First-principles data

* NbW2CoB3 (Cmcm), (130) surface: DFT-r2SCAN E_vac − EF 4.7 eV